Computed values

| compound | space group | system | theory | remark | VBM depth below vacuum [eV] |
|---|---|---|---|---|---|
| Lu2Si2O7 | P21/c | (001) surface, ending in half a plane of O over Si, O, Lu, O, O, O, Lu, O, Si and 2 O, from the bulk band edges | HSE | - | 8.45 |
| CuGa3P2Se2 | P-4m2 | (001) surface, ending in half a plane of Cu over Se, from the bulk band edges | r²SCAN | - | 4.69 |
| cubic trimagnesium dinitride(110) surface | - | top layer Mg<sub>3</sub>N, then 2 N, from the bulk band edges | r²SCAN | - | 4.65 |
| monoclinic AgCa<sub>5</sub>O<sub>6</sub>(10-1) surface | C2/m | top layer O, then Ca<sub>5</sub>AgO<sub>4</sub>, from the bulk band edges | HSE | - | 4.88 |
| (110)-oriented LiRbF2 surface | C2/c | terminated by LiF over RbF, from the bulk band edges | r²SCAN | - | 7.70 |
| trigonal yttrium oxide sulfide(01-11) surface | - | top layer O, then Y, from the bulk band edges | HSE | - | 6.02 |
| tetragonal Cu<sub>2</sub>InO<sub>4</sub>(110) surface | I4<sub>1</sub>/a | top layer O, then In, from the bulk band edges | HSE | - | 7.30 |
| tetragonal CaMn<sub>2</sub>O<sub>8</sub>Sr<sub>3</sub>(001) surface | P4mm | top layer O, then Sr, MnO<sub>2</sub> and Sr, from the bulk band edges | HSE | - | 4.53 |
| orthorhombic CrFeMgO<sub>4</sub>(101) surface | Imma | top layer a half-occupied layer of Fe, then Mg, from the bulk band edges | r2SCAN+U | - | 3.94 |
| double perovskite GdO<sub>6</sub>SbSr<sub>2</sub>(10-1) surface | - | top layer O, then O and O, from the bulk band edges | HSE | - | 6.86 |
| sillimanite (Al<sub>2</sub>O<sub>5</sub>Si) | - | (001) surface plane, top layer AlSiO<sub>2</sub>, then 2 O, from the bulk band edges | r²SCAN | - | 8.85 |
| monoclinic AgMoO<sub>6</sub>P(010) surface | P2<sub>1</sub>/c | top layer Ag, then O and AgO, from the bulk band edges | r²SCAN | - | 7.15 |
| trigonal erbium oxyselenide(01-11) surface | P-3m1 | top layer O, then Er, from the bulk band edges | r²SCAN | 4f levels left out | 5.15 |
| BaSb2Xe5F22 | Fmmm | (010) surface, ending in 2 F over 2 F, from the bulk band edges | r²SCAN | - | 8.54 |
| monoclinic Cu<sub>3</sub>O<sub>16</sub>P<sub>4</sub>Sr<sub>3</sub>(100) surface | C2/c | top layer O, then Sr, from the bulk band edges | HSE | - | 6.47 |
| monoclinic AlN<sub>3</sub>Sr<sub>3</sub>(10-1) surface | P2<sub>1</sub>/c | top layer 2 Sr, then SrAl, from the bulk band edges | HSE | - | 2.10 |